We ran DD-PBE0 on HSE06 geometries on the S<sub>N</sub>–S<sub>N</sub> pair in aluminum nitride (charge -1, spin 1/2, about Cs symmetry, nucleus: Al with 4 N at 1.89 to 1.91 Å, 2.64 Å from the atom with the most spin, mean of 2 alike) and found that its quadrupole coupling eQVzz/h of ²⁷Al is 1.34 MHz and its net spin on the atom (in its Voronoi cell) is 0.113 electrons.
We ran r2SCAN on HSE06 geometries on the Cl<sub>O</sub>–N<sub>O</sub> pair in sapphire (aluminum oxide) (charge +1, spin 1/2, about C1 symmetry, nucleus: Al with 5 O at 1.85 to 2.00 Å and 1 N at 1.91 Å, 1.91 Å from the atom with the most spin) and found that its quadrupole coupling eQVzz/h of ²⁷Al is -5.50 MHz and its net spin on the atom (in its Voronoi cell) is 0.001 electrons.